DFT results

SnPtO4 in P2/m; HSE03; calculated smallest direct gap 1.274 eV
GaAlN2 in R-3m, applied [0001]–[1-100] shear of +3%; DD-r2SCANH; calculated smallest direct gap 4.476 eV
Li2HgSiSe4 in I-4; LDA; calculated smallest direct gap 1.989 eV
Pb2HgSe2Te in P-3m1; HSE06; calculated smallest direct gap 1.162 eV